We ran rev-vdW-DF2 on the surface reaction SiH<sub>2</sub>I<sub>2</sub>(ads) → SiH<sub>2</sub>I(ads) + I(ads) on Ni/Si-terminated NiSi(111) initially covered with PF<sub>3</sub> at 2.6 per nm² (surface cell area 1.16 nm²) (remark: the layer rearranges into a higher form than its reference, and a lower one may exist) and found that its Si-I distance in the transition state (breaking bond) is 2.85 Å, its magnitude of the transition state's imaginary frequency (rigid slab) is 182 cm-1, its net Bader charge on the adsorbate in the transition state is 0.05 e and its zero-point correction to the forward barrier is -0.06 eV. We ran rev-vdW-DF2 on the decomposition of adsorbed SiFI to adsorbed SiF and adsorbed I on silicon-terminated HfSi(210) (indexed with b < c < a) and found that its Si-I distance in the transition state (breaking bond) is 3.35 Å, its magnitude of the transition state's imaginary frequency (rigid slab) is 22 cm-1, its net Bader charge on the adsorbate in the transition state is -0.86 e and its zero-point correction to the forward barrier is -0.02 eV.